[PET-OMat-S (machine-learned potential)] As3 Ga2 In1 (space group P-4m2, no. 115), neutral point defect In_Ga (site 2 of 3), 24-atom cell, from the pure elements: formation energy E_f = 0.26 eV
[HISS] ZrTaC2 (space group P4/nmm), (001) surface, 9.1 Å film: work function Φ = 3.09 eV
[PBEsol+D3(BJ)] GaAl2As3 (space group P3m1), (11-20) surface, 4.0 Å film: E_vac − E_VBM = 5.55 eV
[OFR2] 2H-tungsten disulfide (space group P63/mmc, no. 194), point defect Au_W, 1 in 8 (remark: doubtful): total magnetization of the cell = 1 Bohr magnetons